Compound & Symmetry & Case & Method & Minimum Rh–Sb interatomic distance in charge state +1 [angstrom] & Rhodium displacement from the lattice site in the +1 charge state [angstrom] & Minimum Rh–Sb interatomic distance in charge state 0 [angstrom] & Rhodium displacement from the lattice site in the 0 charge state [angstrom] & Minimum Rh–Sb interatomic distance in charge state -1 [angstrom] & Rhodium displacement from the lattice site in the -1 charge state [angstrom] \\
\hline
GaAlSb$_{2}$ & P$\bar{4}$m2 & Rh atom occupying an Al lattice site, chemically ordered alloy & HSE06 hybrid DFT & 2.55 & 0.02 & 2.53 & 0.27 & 2.53 & 0.19 \\